DFT results

HSE06 on r²SCAN geometries predicts that a Zn atom (bonded to 4 O; 3.82 Å from the defect) at interstitial H (charge -1; as a hydroxyl; nearest metals Zn at 2.4 Å, Ga at 2.4 Å, Zn at 2.7 Å, In at 3.1 Å and In at 3.3 Å) in amorphous InGaZnO4 (remark: such values missed their lab check; a learned potential made the glass; metals trap two of the electrons, and in HSE06 such forms are almost never as stable as charge +1; includes a lasting rearrangement of the glass) has a quadrupole coupling C_Q of ⁶⁷Zn of 19.9 MHz.